DFT results

crystal & space group & case & method & transition temperature T$_{tr}$ for the first symmetry change of the mean structure (uMLIP molecular dynamics) [K] \\
\hline
LiSi$_2$BO$_6$ & C2 & temperature: 1200 & PET-MAD, by heating in classical dynamics & 112 \\